Computed values

We ran LAK on r2SCAN geometries on a Zn atom (bonded to 5 O at 1.99 to 2.15 Å) in low-density a-InGaZnO4 model with ρ = 5.24 g·cm⁻³ (melt-quench model no. 5, without defects) (remark: such values missed their lab check; a learned potential made the glass) and found that its ⁶⁷Zn quadrupole coupling C_Q (eQV_zz/h) is 13.6 MHz.